Calculated properties

compound; symmetry; system; lab value; method; result
hexagonal ScYO3; P6_3/mmc, hexagonal; -; ScYO3 (amorphous): band gap 6.0 eV (film); r²SCAN+rVV10; theoretical bandgap 3.72 eV
monoclinic Ba2HgO3; C2/c, monoclinic; -; -; PBE0@PBE; theoretical bandgap 3.34 eV
VIrSi2; Pmc21; on the lattice of TiIrSi2; -; LDA; theoretical bandgap 0.00 eV
monoclinic Ba4Y2ScSbSe10; Cm, monoclinic; -; -; r²SCAN; "mass density 5.122 g/cm^3; mean nearest-neighbor separation 2.866 Å; a 18.05 Å; lattice parameter b 4.385 Å; c-axis lattice parameter 13.79 Å; angle between the a and c axes of the conventional cell 90.00 degrees"
tetragonal ordered Zr0.5Ti0.5O2; I-4m2, tetragonal; -; Zr0.5Ti0.5O2 (orthorhombic, Pbcn): density 5.15 g/cm³ (theoretical density from unit cell); PBEsol; "a 3.880 Å; c-axis lattice parameter 10.13 Å; mass density 4.421 g/cm^3; mean nearest-neighbor separation 1.976 Å; minimum first-shell distance around Ti 1.961 Å; d_max from Ti to its first coordination shell 1.974 Å"
hexagonal YPbPI2; P-6m2, hexagonal; P = 6 GPa; -; PBE+D3(BJ); relative change in volume ΔV/V0 -18.53 %
tetragonal ordered CdSe0.5Te0.5; P-4m2, tetragonal; -; -; PBE; V/N 32.9 Å³ per atom
tetragonal YRh2Si2; I4/mmm, tetragonal; -; -; PBEsol+SOC; density of states within about 0.2 eV of the Fermi energy 0.454 states/eV per atom
cubic elemental iron; Fm-3m, cubic; -; "Fe (Im-3m): shear modulus 83 GPa (298 K), Poisson's ratio 0.293 (293 K, soft); Fe (phase not stated): Young's modulus 205 GPa (polycrystal, average)"; MACE-MPA-0 (machine-learned potential); "Hill-averaged shear modulus GH 75.62 GPa; modulus of elasticity (Hill average) 162.4 GPa; elastic stiffness coefficient c11 113.9 GPa; elastic stiffness coefficient c12 38.38 GPa; elastic stiffness coefficient c44 120.0 GPa; polycrystalline Poisson's ratio ν (Hill average) 0.074"
tetragonal TaMoN; P4/nmm, tetragonal; biaxially strained by -1.5% in the (110) plane; -; PBE; "density of states within about 0.2 eV of the Fermi energy 0.246 states/eV per atom; total energy per atom referenced to zero strain 11.87 meV/atom; direction-averaged in-plane stress σip (positive for tension) -10.70 GPa"
wurtzite tin monocarbide; -; -; -; HSE06@PBE; theoretical bandgap 1.76 eV
TlAl2CAs; P4mm; +3% biaxial strain in the (001) plane; -; PBEsol; "a 3.960 Å; c-axis lattice parameter 6.597 Å; mass density 5.543 g/cm^3; mean nearest-neighbor separation 2.289 Å; minimum first-shell distance around As 2.521 Å; d_max from As to its first coordination shell 2.521 Å"
GePdO2; P4/mmm; -; -; PBEsol; "mass density 7.263 g/cm^3; mean nearest-neighbor separation 2.130 Å; a 4.009 Å; c-axis lattice parameter 3.002 Å; average of the 8 shortest interatomic distances from the Ge site 2.504 Å"
Al5Ga3N8; P-4; -1.2% biaxial strain in the (100) plane; -; PET-OMat-S (machine-learned potential); "total energy per atom referenced to zero strain 2.836 meV/atom; direction-averaged in-plane stress σip (positive for tension) -3.494 GPa"
rhombohedral Fe5Ni; R-3m, rhombohedral; biaxially strained by -0.8% in the (11-20) plane; -; PBE; total magnetic moment per atom 2.29 μB per atom
La2LuAlO6; P-6m2; -; -; PBE; electron effective mass 0.43 m_0